{"compound": "Sc2MgGaN", "space_group": "P4/mmm", "method": "r2SCAN meta-GGA", "shear modulus [GPa]": 92.1, "Young's modulus [GPa]": 216, "Poisson ratio": 0.17, "density [g/cm³]": 4.07, "hydrostatic bulk modulus [GPa]": 109, "universal anisotropy index": 0.06}
{"compound": "AsPSb2Th4", "space_group": "P2/m, No. 10", "method": "r²SCAN+rVV10", "field gradient Vzz (As) [×10²¹ V/m²]": 0.47, "field gradient's asymmetry (As)": 0.47, "quadrupole coupling size (As) [MHz]": 3.53, "highest NQR line (As) [MHz]": 1.83, "field gradient Vzz (P) [×10²¹ V/m²]": 0.18, "field gradient's asymmetry (P)": 0.20}
{"compound": "B6CaO18SnSr6", "space_group": "R-3, No. 148", "method": "r²SCAN+SOC", "valence spin splitting [meV]": 0.00, "valence spin splitting coefficient α [eV Å]": 0.00, "conduction spin splitting [meV]": 0.00, "conduction spin splitting coefficient α [eV Å]": 0.00}
{"compound": "C2H4AlCl4Cu", "space_group": "Pna21, No. 33", "method": "r²SCAN+rVV10", "mean Bader basin volume (Cu) [Å³]": 13.5, "mean Bader basin volume (Al) [Å³]": 4.5, "mean Bader basin volume (C) [Å³]": 12.5, "mean Bader basin volume (H) [Å³]": 6.4, "mean Bader basin volume (Cl) [Å³]": 31.5}
{"compound": "AgAsOSe", "space_group": "P21, No. 4", "method": "r²SCAN+SOC", "valence spin splitting [meV]": 14, "valence spin splitting coefficient α [eV Å]": 0.14, "conduction spin splitting [meV]": 7, "conduction spin splitting coefficient α [eV Å]": 0.17}
{"compound": "LaNiPO", "space_group": "P4/nmm", "method": "r2SCAN meta-GGA", "width of hyperbolic range [eV]": 0.94, "mean interband ε2 from 800 to 2500 nm": 1.3}
{"compound": "SrSc2MgAu4", "space_group": "R-3m", "method": "r2SCAN meta-GGA", "remark": "metallic, and in good metals electrons carry most of the heat", "bulk over shear modulus": 2.30, "longitudinal sound speed [km/s]": 3.16, "transverse sound speed [km/s]": 1.66, "mean sound speed [km/s]": 1.85, "Debye temperature [K]": 197, "minimum lattice thermal conductivity [W/(m K)]": 0.46}
{"compound": "Bi2F11Zn", "space_group": "Ibam, No. 72", "method": "r2SCAN meta-GGA", "quadrupole coupling size (Zn) [MHz]": 21.3, "highest NQR line (Zn) [MHz]": 6.21}
{"compound": "AgAu7Ga2", "space_group": "I4/mmm, No. 139", "method": "r2SCAN meta-GGA", "mean Bader charge (Ag) [e]": 0.30, "mean Bader charge (Au) [e]": -0.28, "mean Bader charge (Ga) [e]": 0.81}
{"compound": "F4RbTi", "space_group": "Cmcm, No. 63", "method": "r²SCAN+U", "electron mass (along a) [m_e]": 14, "electron mass (along c) [m_e]": 21}
{"compound": "Cu5Ti", "space_group": "Cmmm, No. 65", "method": "r2SCAN meta-GGA", "volume [Å³/atom]": 12.3}
{"compound": "CuPtSc", "space_group": "Cmcm, No. 63", "method": "r2SCAN meta-GGA", "field gradient Vzz (Sc) [×10²¹ V/m²]": 2.23, "field gradient's asymmetry (Sc)": 0.75, "quadrupole coupling size (Sc) [MHz]": 11.8, "highest NQR line (Sc) [MHz]": 2.39, "field gradient Vzz (Cu) [×10²¹ V/m²]": -1.43, "field gradient's asymmetry (Cu)": 0.19}
{"compound": "GeMg2Rh", "space_group": "R3m, No. 160", "method": "r2SCAN meta-GGA", "nearest neighbours (Rh–Ge) [Å]": 2.48, "nearest neighbours (Mg–Rh) [Å]": 2.75}
{"compound": "MgMn5O24P6Ti", "space_group": "P1, No. 1", "method": "r²SCAN+U", "effective density of valence states at 300 K [per cm³]": 4.1e+20, "distance to the next valence band of its spin [eV]": 0.45, "distance to the valence top of the other spin [eV]": 0.58}
{"compound": "Ba2Zn2Bi2O", "space_group": "P63/mmc", "method": "r²SCAN+rVV10", "mean Bader charge (Ba) [e]": 1.36, "mean Bader charge (Zn) [e]": 0.42, "mean Bader charge (Bi) [e]": -1.09, "mean Bader charge (O) [e]": -1.36}
{"compound": "As2SbTe3Y6", "space_group": "C2/m, No. 12", "method": "r²SCAN+rVV10", "elastic constant (C44) [GPa]": 74.6, "elastic constant (C55) [GPa]": 37.6, "elastic constant (C66) [GPa]": 32.6, "elastic constant (C15) [GPa]": 18.3, "elastic constant (C25) [GPa]": -9.6, "elastic constant (C35) [GPa]": -7.3}